With r2SCAN, we obtain for the (023) surface of Sc4SiS2 (Cmcm) a surface energy per unit area of 1.10 J/m2.
With r2SCAN, we obtain for the (10-14) surface of Y2AsS (R-3m) a surface energy per unit area of 0.73 J/m2.